Calculated properties

1. amorphous HfO2 with 6.7 OH per nm², (dimethylamino)dimethyl(octyl)silane adsorbed, 2.39 nm² cell, gas at 10 Pa: transition-state theory on ωB97M-V//r2SCAN+rVV10 (remark: not checked against measurements; includes a rearrangement of the surface; one patch of a glass that a learned potential made) log₁₀ of the equilibrium fractional surface coverage of the undissociated molecule at 250 °C, reactions excluded 0.0
2. clean TiN(100) surface, MoO2Cl2 adsorbed on a full inhibitor layer of CF3C2H4SH (bound by CF3C2H4SH → C3H4SF3* + ½ H2; 5.6 per nm²), 1.78 nm² periodic slab, gas held at 10 Pa: transition-state theory on r2SCAN+rVV10 (remark: not checked against measurements; its electronic state is in doubt; with estimated vibrations) log₁₀ of the equilibrium fractional surface coverage of the undissociated molecule at 400 °C, reactions excluded -11.0